## ordered Cs$_{0.5}$Rb$_{2.5}$O (#38)
r2SCAN+rVV10 results
n(Cs 5p) per atom summed over filled states: 5.9
Cs 5p-band center vs. E$_F$ (occupied states): -9.86 eV
n(Rb 4p) per atom summed over filled states: 6.0
Rb 4p-band center vs. E$_F$ (occupied states): -12.43 eV
n(O 2p) per atom summed over filled states: 5.3
O 2p-band center vs. E$_F$ (occupied states): -1.53 eV

## Ca2Ga2Al (C2/m)
r2SCAN results
D(E$_F$): 0.40 per eV per atom

## TiCrAlC (P63mc)
r2SCAN results
magnitude of e²qQ/h at the Cr site: 3.22 MHz
frequency of the uppermost Cr NQR line: 1.76 MHz
EFG V$_{zz}$ (Al): -3.87 ×10²¹ V/m²
η of the EFG at Al: 0.10
magnitude of e²qQ/h at the Al site: 13.7 MHz
frequency of the uppermost Al NQR line: 4.10 MHz

## K2LiTiBr6 (P21/c)
r2SCAN+U+rVV10 results
valence band edge splitting ΔE$_v$ between spin channels: 1.03 eV
energy separation between the spin-up and spin-down conduction band minima: 0.69 eV